{"formula": "the reaction Ru(acac)2(CO)* → Ru(acac)(CO)* + acac* on Ru(0001)", "case": "acac: acetylacetonate", "xc": "r2SCAN+rVV10//rev-vdW-DF2", "remark": "the same calculation in rev-vdW-DF2 missed its lab check", "activation energy from the adsorbed reactant [eV]": 0.55}